Compound & Space group & Functional & Result \\
\hline
CdZn3S2Te2 & Cmm2 & DFT-PBE & effective mass of electrons 0.09 m_e \\
TaReS2Se2 & P-6m2 & PBE+D3(BJ) & mass density 8.471 g/cm^3; average distance from each atom to its closest neighbor 2.489 Å; a 3.329 Å; length of lattice vector c 12.04 Å; average nearest-neighbor distance at the 6-coordinate Re site 2.403 Å \\